Computed values

We ran r²SCAN on CaMg₂InN₃ (space group P3m1) and found that its cell volume per atom is 14 Å^3/atom.
When MnFe₂O₂F₄ (space group P4₂/mnm) is calculated with HSE06+D3, the maximum atomic magnetic moment μ_max is 4.06 μB and the magnetisation μ_0M is 0.00 T.
When Ba₃In₂Sn₂ (space group P4₂/mnm) is calculated with r²SCAN, the total magnetic moment per atom is 0.0 μ_B/atom.
We ran r2SCAN+rVV10 on Cs₂NaGaP₂ (space group Ibam) and found that its total magnetic moment per atom is 0.0 μ_B/atom.
When Zr₂Re₃Fe (space group P6₃/mmc) is calculated with r²SCAN, the total magnetic moment per atom is 0.0 μ_B/atom.
We ran r²SCAN on Zr₅HgSb₃ (space group P6₃/mcm) and found that its total magnetic moment per atom is 0.0 μ_B/atom.
When CrOF (space group P2₁/c) is calculated with r2SCAN+U, the cell volume per atom is 11 Å^3/atom.
When Rb₂MnCl₆ (space group Fm3̄m) is calculated with r2SCAN+rVV10, the total magnetic moment per atom is 0.0 μ_B/atom.
We ran GGA-PBEsol on CsLaRu₂O₇ (space group P4/mmm) and found that its cell volume per atom is 14 Å^3/atom.
When zinc-blende CoO (space group F-43m) is calculated with r2SCAN+U+rVV10, the enthalpy of formation is -1.2 eV atom⁻¹. In experiments on CoO (cubic, Fm-3m), the formation enthalpy is -239.3 kJ/mol (298 K).
We ran r²SCAN on potassium tetrathioarsenate (space group Pnma) and found that its r2SCAN-calculated ε_inf is 3.63.
We ran r²SCAN on Ba₂Au (space group Pnma) and found that its cell volume per atom is 40 Å^3/atom.
When TiNbGa (space group P6₃/mmc) is calculated with r²SCAN, the enthalpy of formation is -0.5 eV atom⁻¹.
We ran r²SCAN on Hf3CoRh2As3 (space group P3m1) and found that its enthalpy of formation is -1.0 eV atom⁻¹.
We ran r2SCAN+rVV10 on ordered K₀.₅Na₀.₅AuO₂ (space group C2/m) and found that its cell volume per atom is 15 Å^3/atom.
When MnO(OH) (space group Cc) is calculated with r2SCAN+U+rVV10, the crystallographic density D_x is 3.96 g/cc. As measured, MnO(OH) (manganite, P21/c) has a density of 4.33 g/cm³ (from specific gravity).